{"compound": "GaN", "system": "B_Ga, charge 0, C3v symmetry", "method": "r2SCAN", "mean distance from B to 4 N neighbours (for the defect's B) [Å]": 1.667, "net spin moment [μB]": 0}
{"compound": "AlN", "system": "B_Al, charge 0, C3v symmetry", "method": "RPBE at r²SCAN's lattice", "mean distance from B to 4 N neighbours (for the defect's B) [Å]": 1.669}